Calculated properties

tetragonal scheelite BiO₄V | DFT-r2SCAN | ωLO,max 887 cm⁻¹
AlNiS₇Sm₃ (P6₃, hexagonal) | r2SCAN and HSE06 | ωLO,max 498 cm⁻¹
CaCoF₄ (I4₁/a, tetragonal) | r2SCAN+U and HSE06 | ωLO,max 524 cm⁻¹
Na2S (Pnma) | DFT-r2SCAN | ωLO,max 316 cm⁻¹